Within DFT-HSE06, the Mn_Nb defect (8-fold site) in hexagonal pentaniobium trisilicide (on 1 of 20 sublattice sites) is found to have an electronic DOS in a window of about ±0.4 eV centered on the Fermi energy of 0.511 states/eV per atom, a degree of spin polarisation around EF of 0.98 %, a total magnetization of the cell of 2.294 μB and a maximum site-projected spin moment of 3.751 μB.

Within DFT-PBEsol, Ni6ZnGa8 (R-3) is found to have an electronic DOS in a window of about ±0.4 eV centered on the Fermi energy of 0.316 states/eV per atom.

Within DFT-r2SCAN, Sr2TiNbB8 (Immm) is found to have an electronic DOS in a window of about ±0.4 eV centered on the Fermi energy of 0.297 states/eV per atom and a mixing energy relative to SrNbB4 and SrTiB4 in the P6/mmm structure of -2.179 meV atom⁻¹.

Within r²SCAN+rVV10, the neutral V_Sn defect (next to 4 C) in ordered Sn0.75Si0.75Ge0.5C (Cm, no. 8) (36-atom simulation cell) is found to have an electronic DOS in a window of about ±0.4 eV centered on the Fermi energy of 0.254 states/eV per atom.

TaCo2Al5 (I4/mmm, no. 139) was studied in DFT-PBEsol, where its electronic DOS in a window of about ±0.4 eV centered on the Fermi energy equals 0.321 states/eV per atom.

Within DFT-r2SCAN, a neutral Co-on-Ga antisite in TaRuCoGa (F-43m) (32-atom cell) is found to have an electronic DOS in a window of about ±0.4 eV centered on the Fermi energy of 0.358 states/eV per atom, a degree of spin polarisation around EF of 83.07 %, a total magnetization of the cell of 10 μB and a maximum site-projected spin moment of 2.070 μB.

CaAu2Zn2Ga2 (R-3m, no. 166) was studied in MS0, where its electronic DOS in a window of about ±0.4 eV centered on the Fermi energy equals 0.341 states/eV per atom.

Within DFT-r2SCAN, a neutral Rh vacancy (next to 4 Ni and 8 Rh) in Rh3Ni2 (I4/mmm) (25-atom cell) (remark: doubtful: the cells may be in different spin or electronic states, so their differences needn't come from the stated change) is found to have an electronic DOS in a window of about ±0.4 eV centered on the Fermi energy of 1.620 states/eV per atom.

Within MS-PBEl, ordered Ga0.8Al0.2As0.1P0.1Sb0.8 (Cm, no. 8) is found to have an electronic DOS in a window of about ±0.4 eV centered on the Fermi energy of 0.044 states/eV per atom.

Within DFT-PBEsol, W substituting for Ta in Ba3CoTa2O9 (P-3m1) (1 in 4) is found to have an electronic DOS in a window of about ±0.4 eV centered on the Fermi energy of 0.200 states/eV per atom, a degree of spin polarisation around EF of -94.42 %, a total magnetization of the cell of 5 μB and a maximum site-projected spin moment of 2.424 μB.

Within DFT-HSE06, the neutral In_i defect in In3PSb2 (P-3m1, no. 164) (24-atom simulation cell) is found to have an electronic DOS in a window of about ±0.4 eV centered on the Fermi energy of 0.356 states/eV per atom.

Cu5Hg2Ga (Fmmm, no. 69) was studied in WC, where its electronic DOS in a window of about ±0.4 eV centered on the Fermi energy equals 0.236 states/eV per atom.

Within optB86b-vdW, the neutral V_Ga defect (next to 1 Fe, 9 Ga and 1 Mn) in MnFeGa12 (Amm2, no. 38) (28-atom simulation cell) (remark: doubtful: a label or description may not fit the structure that was computed) is found to have an electronic DOS in a window of about ±0.4 eV centered on the Fermi energy of 0.395 states/eV per atom.

the orthorhombic CaVO3(100) surface (8.0 Å thin film) was studied in DFT-PBEsol, where its electronic DOS in a window of about ±0.4 eV centered on the Fermi energy equals 0.409 states/eV per atom, its degree of spin polarisation around EF equals 39.91 % and its maximum site-projected spin moment equals 0.869 μB.

Within DFT-r2SCAN, S substituting for P in ZrIrP (Pnma) (1 in 8) is found to have an electronic DOS in a window of about ±0.4 eV centered on the Fermi energy of 0.282 states/eV per atom.

The P_B defect in CrB-type niobium monoboride (Cmcm, no. 63) (on 1 of 14 sublattice sites) was studied in SOGGA11, where its electronic DOS in a window of about ±0.4 eV centered on the Fermi energy equals 0.294 states/eV per atom.

Within BEEF-vdW, the Ag_V defect in 1T-vanadium disulfide (on 1 of 9 sublattice sites) is found to have an electronic DOS in a window of about ±0.4 eV centered on the Fermi energy of 0.651 states/eV per atom, a degree of spin polarisation around EF of 29.02 %, a total magnetization of the cell of 6.042 μB and a maximum site-projected spin moment of 0.965 μB.

The neutral Ga_Al defect (9-fold site) in Ca2GaAl2 (C2/m, no. 12) (30-atom simulation cell) was studied in DFT-PBEsol, where its electronic DOS in a window of about ±0.4 eV centered on the Fermi energy equals 0.475 states/eV per atom.

The neutral V_Ca defect in ordered Sr0.5Ca0.5IrSi (P4mm, no. 99) (24-atom simulation cell) was studied in DFT-HSE06, where its electronic DOS in a window of about ±0.4 eV centered on the Fermi energy equals 0.402 states/eV per atom.

Within N12, inverse Heusler Mn2CoGa (remark: doubtful) is found to have an electronic DOS in a window of about ±0.4 eV centered on the Fermi energy of 0.600 states/eV per atom, a degree of spin polarisation around EF of 57.68 % and a maximum site-projected spin moment of 2.396 μB.

Within DFT-HSE06, the neutral H_i defect in Ag3Zn4Al4 (P-1, no. 2) (33-atom simulation cell) is found to have an electronic DOS in a window of about ±0.4 eV centered on the Fermi energy of 0.246 states/eV per atom.

The Cd_Sn defect in YZnSn (P63/mmc, no. 194) (on 1 of 12 sublattice sites) was studied in DFT-HSE06, where its electronic DOS in a window of about ±0.4 eV centered on the Fermi energy equals 0.167 states/eV per atom.

Cd substituting for Au in AuAg2Sn (I-4m2) (1 in 8) was studied in DFT-PBEsol, where its electronic DOS in a window of about ±0.4 eV centered on the Fermi energy equals 0.316 states/eV per atom.

Within DFT-r2SCAN, the Cu_Si defect in Hf5Si3 (P63/mcm, no. 193) (on 1 of 12 sublattice sites) is found to have an electronic DOS in a window of about ±0.4 eV centered on the Fermi energy of 0.474 states/eV per atom.

The P_S defect (next to 2 La and 4 Y) in La3Y5S8 (R-3m, no. 166) (on 1 of 16 sublattice sites) was studied in DFT-PBEsol, where its electronic DOS in a window of about ±0.4 eV centered on the Fermi energy equals 0.466 states/eV per atom.

Within DFT-r2SCAN, the neutral Hf_Zn defect (site 3 of 3) in Hf6CuZn5 (C2/m, no. 12) (24-atom simulation cell) is found to have an electronic DOS in a window of about ±0.4 eV centered on the Fermi energy of 0.870 states/eV per atom.

Within DFT (LDA), Y5Te (P4/mmm, no. 123) is found to have an electronic DOS in a window of about ±0.4 eV centered on the Fermi energy of 1.413 states/eV per atom.

The neutral v_V defect (site 2 of 4) in V15Al (Pm-3m, no. 221) (32-atom simulation cell) was studied in TM, where its electronic DOS in a window of about ±0.4 eV centered on the Fermi energy equals 1.353 states/eV per atom.

Within r²SCAN+SOC, In substituting for Al in Ca2Rh3Al (R-3m) (1 in 4) is found to have an electronic DOS in a window of about ±0.4 eV centered on the Fermi energy of 0.621 states/eV per atom.

A neutral Cd vacancy (site 6 of 7) in Cd7SnS2Se6 (Cm) (32-atom cell) was studied in DFT-PBEsol (remark: doubtful: it relaxed to a cell whose proportions differ from the given one's by over 8%), where its electronic DOS in a window of about ±0.4 eV centered on the Fermi energy equals 0.187 states/eV per atom.

Within HISS, the As_Si defect in V2WSi2 (P4/mbm, no. 127) (on 1 of 12 sublattice sites) is found to have an electronic DOS in a window of about ±0.4 eV centered on the Fermi energy of 0.384 states/eV per atom.

Cl substituting for B in AlB2-type YB2 (P6/mmm) (1 in 16) was studied in BEEF-vdW, where its electronic DOS in a window of about ±0.4 eV centered on the Fermi energy equals 0.277 states/eV per atom.